When orthorhombic BeNiCo3B3 (space group Pmc2_1) is calculated with DFT-PBEsol, the net magnetic moment μ is 0.00 μ_B/atom. When cubic NiTe2 (nickel ditelluride) (space group Pa-3) is calculated with r2SCAN+rVV10, the net magnetic moment μ is 0.00 μ_B/atom. We ran r2SCAN+rVV10 on rhombohedral Zn3CuPtGd (space group R3m) and found that its net magnetic moment μ is 0.00 μ_B/atom. When TlBr (space group P42/nmc) is calculated with r2SCAN+rVV10, the net magnetic moment μ is 0.00 μ_B/atom.